Calculated properties

crystal  space group  case  functional  HSE06 exfoliation energy without dispersion correction [meV/Å²]
rhombohedral PbBi₂Se₄  R3̄m, rhombohedral  scheme: MBD-FI, parts: layers  HSE06 without dispersion (on r²SCAN+rVV10's structures)  -1.0